Computed values

a photodiode's simulation (drift-diffusion, with HSE06's gap and carriers and r²SCAN+rVV10's spectrum) gives K4Au6S5 [P-62c] (remark: for evenly absorbed light, since the calculation absorbs none) a PD bandwidth of 0.279 GHz and a J_sat of 34.4 A/cm². a photodiode's simulation (drift-diffusion, with HSE06's gap and AMSET on r²SCAN's bands) predicts that monoclinic scandium oxyfluoride (remark: for evenly absorbed light, since the calculation absorbs none) has a PD bandwidth of 0.84 GHz and a J_sat of 303.7 A/cm². a photodiode's simulation (drift-diffusion, with HSE06's gap and AMSET on r²SCAN's bands) gives rhombohedral cadmium metastannate a PD bandwidth of 5.63 GHz, a bandwidth × quantum efficiency of 1.01 GHz and a J_sat of 2322.2 A/cm². a photodiode's simulation (drift-diffusion from r²SCAN and HSE06, with an input set by hand) predicts that Mg₂GeO₄ (magnesium orthogermanate) [Fd-3m] (wavelength: 193, thickness: 1200, diameter: 40, bias: 3, gap: HSE06, bands: semilocal, shift: 1) (remark: with an input set by hand) has a PD bandwidth of 21.25 GHz, a quantum efficiency under 193 nm illumination of 100 %, a bandwidth × quantum efficiency of 21.21 GHz and a J_sat of 3475.4 A/cm². a photodiode's simulation (drift-diffusion, with HSE06's gap and AMSET on r²SCAN's bands) gives NaZnAs [P4/nmm] a PD bandwidth of 4.65 GHz, a bandwidth × quantum efficiency of 4.65 GHz, a J_sat of 380.4 A/cm² and a quantum efficiency under 193 nm illumination of 100 %. a photodiode's simulation (drift-diffusion, with HSE06's gap and carriers and r²SCAN+rVV10's spectrum) gives chalcopyrite ZnSiAs2 [I-42d] (remark: for evenly absorbed light, since the calculation absorbs none) a PD bandwidth of 21.73 GHz and a J_sat of 3815.6 A/cm². a photodiode's simulation (drift-diffusion, with HSE06's gap and AMSET on r²SCAN's bands) gives Hg₃HfTe₂Cl₆ [P2₁/c] a PD bandwidth of 0.37 GHz, a bandwidth × quantum efficiency of 0.37 GHz, a J_sat of 46.4 A/cm² and a quantum efficiency under 266 nm illumination of 100 %. a photodiode's simulation (drift-diffusion, with HSE06's gap and AMSET on r²SCAN's bands) gives BaYCuTe₃ [Cmcm] a PD bandwidth of 1.56 GHz, a bandwidth × quantum efficiency of 1.56 GHz, a J_sat of 87.1 A/cm² and a quantum efficiency under 355 nm illumination of 100 %. a photodiode's simulation (drift-diffusion, with HSE06's gap and AMSET on r²SCAN's bands) gives GeO₂ (germania) [Pa-3] a PD bandwidth of 13.45 GHz, a bandwidth × quantum efficiency of 13.45 GHz, a J_sat of 1453.2 A/cm² and a quantum efficiency under 248 nm illumination of 100 %. a photodiode's simulation (drift-diffusion, with HSE06's gap and AMSET on r²SCAN's bands) gives Bi₄O₇ [P-1] (remark: for evenly absorbed light, since the calculation absorbs none) a PD bandwidth of 1.00 GHz and a J_sat of 913.6 A/cm². a photodiode's simulation (drift-diffusion, with HSE06's gap and AMSET on r²SCAN's bands) gives PbS3 [P21/m] a PD bandwidth of 0.75 GHz, a bandwidth × quantum efficiency of 0.75 GHz, a J_sat of 152.2 A/cm² and a quantum efficiency under 780 nm illumination of 100 %. a photodiode's simulation (drift-diffusion, with HSE06's gap and AMSET on r²SCAN's bands) gives SrCaYBiO₆ [P-1] (remark: for evenly absorbed light, since the calculation absorbs none) a PD bandwidth of 0.22 GHz and a J_sat of 112.8 A/cm². a photodiode's simulation (drift-diffusion from r²SCAN+rVV10 and HSE06, with an input set by hand) gives defect chalcopyrite HgIn₂Te₄ (wavelength: 670, thickness: 2500, diameter: 30, bias: 5, gap: HSE06, bands: semilocal, shift: 0.8) (remark: with an input set by hand) a PD bandwidth of 6.17 GHz, a quantum efficiency under 670 nm illumination of 61 %, a bandwidth × quantum efficiency of 3.76 GHz and a J_sat of 1602.1 A/cm². a photodiode's simulation (drift-diffusion, with HSE06's gap and AMSET on r²SCAN's bands) predicts that SnSe₂ (tin diselenide) [Fdd2] has a PD bandwidth of 1.80 GHz, a bandwidth × quantum efficiency of 1.65 GHz and a J_sat of 456.8 A/cm². a photodiode's simulation (drift-diffusion, with HSE06's gap and AMSET on r²SCAN's bands) gives scheelite strontium tungstate a PD bandwidth of 0.23 GHz, a bandwidth × quantum efficiency of 0.23 GHz, a J_sat of 20.7 A/cm² and a quantum efficiency under 193 nm illumination of 100 %. a photodiode's simulation (drift-diffusion, with HSE06's gap and carriers and r²SCAN+rVV10's spectrum) predicts that K₅Te₃ [I4/m] has a PD bandwidth of 0.04 GHz, a bandwidth × quantum efficiency of 0.02 GHz, a J_sat of 5.0 A/cm² and a quantum efficiency under 850 nm illumination of 39 %. a photodiode's simulation (drift-diffusion, with HSE06's gap and carriers and r²SCAN+rVV10's spectrum) predicts that BaYAgTe3 [Cmcm] (remark: for evenly absorbed light, since the calculation absorbs none) has a PD bandwidth of 2.777 GHz and a J_sat of 696.6 A/cm². a photodiode's simulation (drift-diffusion, with HSE06's gap and AMSET on r²SCAN's bands) predicts that KNa₂AuO₂ [Pnnm] has a PD bandwidth of 0.18 GHz, a bandwidth × quantum efficiency of 0.18 GHz, a J_sat of 9.1 A/cm² and a quantum efficiency under 248 nm illumination of 100 %. a photodiode's simulation (drift-diffusion from r²SCAN+rVV10 and HSE06, with an input set by hand) gives half-Heusler YPdSb [F-43m] (wavelength: 580, thickness: 600, diameter: 10, bias: 0.5, gap: HSE06, bands: semilocal, shift: 0.11) (remark: with an input set by hand) a PD bandwidth of 35.18 GHz, a quantum efficiency under 580 nm illumination of 100 %, a bandwidth × quantum efficiency of 35.18 GHz and a J_sat of 2099.1 A/cm². a photodiode's simulation (drift-diffusion, with HSE06's gap and AMSET on r²SCAN's bands) gives ZrSeS [P2₁/m] (wavelength: 780, thickness: 2000, diameter: 20, bias: 3, gap: HSE06, bands: semilocal) a PD bandwidth of 1.27 GHz, a quantum efficiency under 780 nm illumination of 14 %, a bandwidth × quantum efficiency of 0.18 GHz and a J_sat of 609.6 A/cm². a photodiode's simulation (drift-diffusion, with HSE06's gap and carriers and r²SCAN+rVV10's spectrum) predicts that InGeTe₃ [R-3] (wavelength: 980, thickness: 1500, diameter: 20, bias: 2, gap: HSE06, bands: hse06) has a PD bandwidth of 11.69 GHz, a quantum efficiency under 980 nm illumination of 84 %, a bandwidth × quantum efficiency of 9.84 GHz and a J_sat of 2060.4 A/cm². a photodiode's simulation (drift-diffusion, with HSE06's gap and AMSET on r²SCAN's bands) gives FeAsS [P21/c] a PD bandwidth of 1.07 GHz, a bandwidth × quantum efficiency of 1.07 GHz, a J_sat of 118.5 A/cm² and a quantum efficiency under 355 nm illumination of 100 %. a photodiode's simulation (drift-diffusion from r²SCAN and HSE06, with an input set by hand) predicts that ordered AgIn₀.₅Ga₀.₅O₂ [C2/m] (wavelength: 355, thickness: 2000, diameter: 80, bias: 5, gap: HSE06, bands: semilocal, hole mobility: 12) (remark: with an input set by hand) has a PD bandwidth of 2.77 GHz, a quantum efficiency under 355 nm illumination of 89 %, a bandwidth × quantum efficiency of 2.47 GHz and a J_sat of 379.9 A/cm². a photodiode's simulation (drift-diffusion from r²SCAN and HSE06, with an input set by hand) gives orthorhombic ZnGeN2 [Pna21] (wavelength: 355, thickness: 2000, diameter: 50, bias: 3, gap: HSE06, bands: semilocal, electron mobility: 390) (remark: with an input set by hand) a PD bandwidth of 15.05 GHz, a quantum efficiency under 355 nm illumination of 100 %, a bandwidth × quantum efficiency of 15.04 GHz and a J_sat of 1019.5 A/cm².